Computed values

When AuHgBr3 (Cm, no. 8) is calculated with HSE06, the theoretical smallest valence-to-conduction band separation at the same k-point is 2.97 eV.
We ran PBEsol+DMFT at 600 K with a fixed double counting on CoNi2Sn2 (Pnma) (double counting: fixed, bands: pbesol, kelvin: 600) and found that its magnetic-ion contribution to the states at the poorer edge of the DMFT gap (0 if there is no gap or a wide band sets it) is 0.00 %.
We ran HSE06, with r2SCAN's spin-orbit correction on CdMg3Ca4As4I4 (P-3m1, no. 164) (light: 450, lifetime: 1, gap: HSE06, bands: semilocal) and found that its theoretical absorber band gap in the cell is 2.12 eV.
We ran r2SCAN on FeSrAsO (Cmc2_1, no. 36) and found that its E_f is -1.5 eV per atom.
When MnF3 (C2/c, no. 15) is calculated with r2SCAN+U+rVV10, the ρ_calc is 3.87 g/cc and the E_hull (compound itself excluded from the hull) is -87 meV/atom. Experimentally, MnF3 (C2/c) has a density of 3.701 g/cm³ (monoclinic, VF3 type, powder, 291 K, X-ray diffraction).
We ran anisotropic Eliashberg theory in PBEsol on Nb2Mn3Be (R-3m) and found that its anisotropic Eliashberg Tc is 4.1 K.
We ran r2SCAN+D4 on GaSbPo2 (02-21) (R-3m, no. 166) and found that its surface energy per unit area is 0.4 J/m^2.
When SrGePN3 (P2_1, no. 4) is calculated with r2SCAN+rVV10, the mean atomic volume is 14 Å^3/atom.